Computed values

* NiSi (nickel monosilicide) [Pnma], free-standing wire, 1 nm across and running along [010],, 22 atoms per repeat, as Ni11Si11: RPBE on rescaled r²SCAN geometries (remark: this method missed its lab check on elements' work functions) work function 4.47 eV
* AlN (aluminium nitride), N-site vacancy, net spin 1 μB at charge 0 and 0 μB at charge -1: HISS (remark: the spin is unsure; this method missed its lab check) transition level above valence band (0/-1) 5.41 eV, transition level below conduction band (0/-1) 1.21 eV
* polar orthorhombic HfO<sub>2</sub> (space group 29) with cation-site Y at 6.25% and compensating O vacancies on 1.56% of the O sublattice, stress-free, one quasi-random Hf30Y2O63 cell, uniform polarization reversal with oxygen crossing the cation planes, through Pbcm: PBEsol (remark: not checked against measurements) switching barrier 164.8 meV per formula unit, energy of the reversed state relative to the start, with the dopants left in place 2.9 meV per formula unit, spontaneous polarization (half the charge switched along c) 67.1 μC/cm²
* HfZrO4 [Pc], vacancy of O, on the O site with 2 Hf + 2 Zr neighbours at a mean 2.19 Å, net spin 0 μB at charge 0 and 1 μB at charge -1, in a metastable form at charge 0: DD-r²SCAN (remark: the host also self-traps holes; such values missed their lab check) vertical emission energy if radiative (hole capture at charge -1) 4.58 eV, vertical photoionization energy (hole release from charge 0) 6.23 eV
* Ge (germanium) [Fd-3m], slip by 1/2[1-10] on the (111) plane, in the shuffle set, with 10×10²⁰ free electrons per cm³: LDA on r²SCAN geometries (remark: not checked against measurements) unstable stacking fault energy (also relaxed sideways) 892 mJ/m²
* gas-phase dissociative ionization e⁻ + Mo(PMe3)2 → Mo(PMe3) + PMe3⁺ + 2 e⁻: B2GP-PLYP-D3(BJ)//ωB97X-D3(BJ) (remark: not checked against measurements; a ground state's spin is unsure) thermochemical threshold energy at 0 K 8.91 eV
* solid Hf(C8H8F3)2Cl2 (C8H8F3 has SMILES FC(F)(F)CC[c-]1cccc1), molecular crystal, space group C2/c, 2 formula units per primitive cell, hypothetical packing copied from the Zr analogue: r²SCAN+rVV10//rev-vdW-DF2 (remark: the same calculation in rev-vdW-DF2 missed its lab check on differences between like compounds) static sublimation energy (no vibrations) 170.5 kJ/mol, sublimation enthalpy at 298 K (estimated as the static energy minus 2RT) 165.5 kJ/mol
* interstitial-type O defect near the boundary of non-crystalline Al<sub>2</sub>O<sub>3</sub> on non-crystalline InGaZnO<sub>4</sub>, 3.9 Å into the amorphous InGaZnO4 from interface 1, bonded to 1 Ga + 2 O at charge +2, bonded to 1 Ga + 2 In at charge -2, Fermi level at the VBM of amorphous InGaZnO4, against O2 molecules: HISS (remark: one site in one model; its depth differs with its charge; not checked against measurements) formation energy (charge +2) -2.04 eV, formation energy (charge +1) -0.90 eV
* intermetallic Ba<sub>5</sub>Ga<sub>5</sub>Sn [P-6m2], r2SCAN structure: HSE06 product ρλ of resistivity and mean free path (constant mean free path, along a) 35.9 ×10⁻¹⁶ Ω m², product ρλ of resistivity and mean free path (constant mean free path, along c) 42.7 ×10⁻¹⁶ Ω m², product ρλ of resistivity and mean free path (constant mean free path, from the conductivity's mean over directions) 37.9 ×10⁻¹⁶ Ω m²
* pair of neutral Ge and Sn atoms in vacuum, lowest electronic state found, relative to the separate atoms: scalar-relativistic LDA (remark: not checked against measurements) interaction energy (1.3 Å apart) 41.04 eV, interaction energy (1.4 Å apart) 25.49 eV, interaction energy (1.5 Å apart) 15.40 eV, interaction energy (1.6 Å apart) 8.753 eV, interaction energy (1.8 Å apart) 1.484 eV, interaction energy (2 Å apart) -1.506 eV
* Al (aluminium) [Fm-3m], in tension along [211], other stresses relaxed: r2SCAN (remark: past the first instability in r2SCAN) distance between the Al-Al neighbours that the load stretches most (at 15% tensile strain) 3.129 Å, distance between the Al-Al neighbours that the load stretches most (at 17.5% tensile strain) 3.183 Å, distance between the Al-Al neighbours that the load stretches most (at 20% tensile strain) 3.238 Å, distance between the Al-Al neighbours that the load stretches most (at 22.5% tensile strain) 3.293 Å
* clean Ru(0001), full inhibitor layer of ethanol (bound by EtOH → C2H5O* + ½ H2), 1.57 nm² cell, 5.7 molecules per nm²: r²SCAN+rVV10 diameter of the widest opening once the most weakly held molecule is removed 1.6 Å, fraction of the surface covered by the molecules' van der Waals spheres 0.93, diameter of the widest opening 1.1 Å, mean height of the molecules' top atoms above the surface 4.6 Å
* Ta (elemental tantalum) [Im-3m], substitutional Al atom: LAK + defect scattering theory residual resistivity in the dilute limit 6.31 μΩ cm per at.%
* reaction Al(CH3CH(CH2)CH3)3* → Al(CH3CH(CH2)CH3)2* + CH3CH(CH2)CH3* on Al/Ni-terminated NiAl(110) precovered with 3.0 (Cp) per nm², 1.64 nm² cell: RPBE//rev-vdW-DF2 (remark: the barrier may be too high, as the path starts above the reactants' lowest state; the saddle has no imaginary mode on a rigid slab; it binds differently on the clean surface) energy of the transition state less that on the clean surface, both relative to the gas 2.63 eV
* dissociation of C<sub>2</sub>H<sub>6</sub>* into C<sub>2</sub>H<sub>5</sub>* and H* on N-terminated ε-TaN(10-11): optB88-vdW//rev-vdW-DF2 (remark: not checked against measurements) reaction energy (each species adsorbed separately) -0.93 eV
* Zr<sub>3</sub>O (zirconium oxide) [P6<sub>3</sub>22], r2SCAN structure: HSE06 + Boltzmann transport with a constant mean free path (remark: the same calculation in r2SCAN missed its lab check; a component's sign depends on the scattering that is assumed; so anisotropic that a polycrystal's value can lie far from the mean) ordinary weak-field Hall coefficient at 295 K (negative if electron-like) (field along a) -2.98 ×10⁻¹⁰ m³/C, ordinary weak-field Hall coefficient at 295 K (negative if electron-like) (field along c) 9.49 ×10⁻¹⁰ m³/C, ordinary weak-field Hall coefficient at 295 K (negative if electron-like) (averaged over directions) 1.18 ×10⁻¹⁰ m³/C